First-principles data

amorphous In-Ga-Zn oxide (In:Ga:Zn = 1:1:4), Zn atom (neighbours O at 1.92, 1.93, 2.00 and 2.08 Å; nearest metal Zn at 2.96 Å; 2.37 Å from the defect) at interstitial H (charge +1; as a hydroxyl; nearest metals Zn at 2.4 Å, Ga at 2.4 Å, Zn at 2.6 Å, In at 2.7 Å and Ga at 2.8 Å)
functional: r2SCAN
remark: such values missed their lab check; a learned potential made the glass; includes a lasting rearrangement of the glass
⁶⁷Zn NQCC (C_Q): 21.2 MHz
quadrupole asymmetry parameter η: 0.67

In-Zn-O in the amorphous phase (In:Zn at. ratio 1:3), Zn atom (bonded to 4 O; 3.46 Å from the defect) at an O vacancy with one H 2.1 Å away (charge -1; as H on metal; the missing O was bonded to 2 In and 2 Zn; the metals nearest to the vacant site are Zn at 1.7 Å, In at 2.0 Å, Zn at 2.3 Å, In at 2.6 Å and Zn at 2.6 Å)
functional: r2SCAN
remark: such values missed their lab check; a learned potential made the glass; it may ionize in a larger cell; metals trap two of the electrons, and in HSE06 such forms are almost never as stable as charge +1
⁶⁷Zn NQCC (C_Q): 20.2 MHz
quadrupole asymmetry parameter η: 0.31

In-Zn-O in the amorphous phase (In:Zn at. ratio 1:5), Zn atom (neighbours O at 1.89 and 1.89 Å; H at 1.60 Å; nearest metal Zn at 2.81 Å; 1.6 Å from the defect) at an O vacancy holding two H (charge 0; as two H on metals; the missing O was bonded to 2 In and 2 Zn; nearest metals Zn at 1.9 Å, In at 2.2 Å, In at 2.5 Å, Zn at 2.7 Å and Zn at 3.6 Å)
functional: HSE06 on r2SCAN geometries
remark: such values missed their lab check; a learned potential made the glass
⁶⁷Zn NQCC (C_Q): 55.5 MHz
quadrupole asymmetry parameter η: 0.31

amorphous In-Ga-Zn oxide (In:Ga:Zn = 1:2:1), Zn atom (bonded to 4 O; to 3 O without the defect; 2.72 Å from the defect) at an O vacancy holding two H (charge +2; as one H on metal and a hydroxyl; the missing O was bonded to 2 Ga and 1 Zn; nearest metals Ga at 1.7 Å, Zn at 2.1 Å, Ga at 2.9 Å, Ga at 3.1 Å and Zn at 3.3 Å)
functional: r2SCAN
remark: such values missed their lab check; a learned potential made the glass; includes a lasting rearrangement of the glass
⁶⁷Zn NQCC (C_Q): 36.2 MHz
quadrupole asymmetry parameter η: 0.48

amorphous In-Ga-Zn oxide (In:Ga:Zn = 5:1:6), Zn atom (bonded to 4 O; 3.32 Å from the defect) at an O vacancy (charge 0; the missing O was bonded to 2 In and 2 Zn; nearest metals In at 1.6 Å, In at 1.9 Å, Zn at 2.3 Å, Zn at 2.7 Å and Zn at 2.9 Å)
functional: r2SCAN
remark: such values missed their lab check; a learned potential made the glass
⁶⁷Zn NQCC (C_Q): -18.8 MHz
quadrupole asymmetry parameter η: 0.85

amorphous In-Ga-Zn oxide (In:Ga:Zn = 5:1:3), Zn atom (bonded to 4 O; 2.98 Å from the defect) at an O vacancy (charge +2; the missing O was bonded to 2 In and 2 Zn; nearest metals In at 2.1 Å, Zn at 2.4 Å, In at 2.5 Å, Zn at 2.7 Å and Zn at 2.9 Å)
functional: LAK on r2SCAN geometries
remark: such values missed their lab check; a learned potential made the glass; includes a lasting rearrangement of the glass
⁶⁷Zn NQCC (C_Q): -19.0 MHz

Ga-Zn-O in the amorphous phase (Ga:Zn at. ratio 1:2), Zn atom (bonded to 4 O; 3.26 Å from the defect) at interstitial H (charge -1; as H on metal; nearest metals Zn at 1.6 Å, Zn at 1.7 Å, Zn at 2.3 Å, Zn at 2.5 Å and Ga at 2.9 Å)
functional: LAK on r2SCAN geometries
remark: such values missed their lab check; a learned potential made the glass; usually not the lowest form at this charge
⁶⁷Zn NQCC (C_Q): 19.7 MHz

Ga-Zn-O in the amorphous phase (Ga:Zn at. ratio 1:1), Zn atom (bonded to 4 O at 1.89 to 2.07 Å), defect-free, quenched sample 6
functional: LAK on r2SCAN geometries
remark: such values missed their lab check; a learned potential made the glass
⁶⁷Zn NQCC (C_Q): -23.6 MHz

amorphous In-Ga-Zn-O (In:Ga:Zn = 2:1:2), Zn atom (bonded to 4 O; 1.92 Å from the defect) at an O vacancy (charge +2; the missing O was bonded to 1 In and 3 Zn; nearest metals Zn at 1.9 Å, Zn at 2.4 Å, Zn at 2.4 Å, In at 2.6 Å and Zn at 3.1 Å)
functional: LAK on r2SCAN geometries
remark: such values missed their lab check; a learned potential made the glass
⁶⁷Zn NQCC (C_Q): 27.5 MHz

amorphous In-Ga-Zn-O (In:Ga:Zn = 1:3:6), Zn atom (neighbours O at 2.01, 2.02 and 2.06 Å; H at 1.69 Å; nearest metal Zn at 2.88 Å; 1.69 Å from the defect) at an O vacancy holding one H (charge +1; as H on metal; the missing O was bonded to 1 Ga and 3 Zn; nearest metals Zn at 1.8 Å, Zn at 1.8 Å, Zn at 2.7 Å, Zn at 2.9 Å and Ga at 2.9 Å)
functional: r2SCAN
remark: such values missed their lab check; a learned potential made the glass; includes a lasting rearrangement of the glass
⁶⁷Zn NQCC (C_Q): 23.1 MHz
quadrupole asymmetry parameter η: 0.35

a-InGaZnO4 (cooling rate 3 K/ps), Zn atom (bonded to 4 O; to 5 O without the defect; 2.31 Å from the defect) at an O vacancy holding one H (charge +1; as H on metal; the missing O was bonded to 2 In and 2 Zn; nearest metals Zn at 1.9 Å, In at 2.0 Å, Zn at 2.3 Å, In at 2.4 Å and Ga at 3.4 Å)
functional: HSE06 on r2SCAN geometries
remark: such values missed their lab check; a learned potential made the glass
⁶⁷Zn NQCC (C_Q): 26.7 MHz

amorphous In-Zn oxide (In:Zn = 1:2), Zn atom (bonded to 4 O; 3.78 Å from the defect) at an O vacancy holding two H (charge 0; as two H on metals; the missing O was bonded to 1 In and 3 Zn; nearest metals Zn at 1.9 Å, Zn at 2.0 Å, In at 2.1 Å, Zn at 2.7 Å and Zn at 2.9 Å)
functional: HSE06 on r2SCAN geometries
remark: such values missed their lab check; a learned potential made the glass
⁶⁷Zn NQCC (C_Q): 22.2 MHz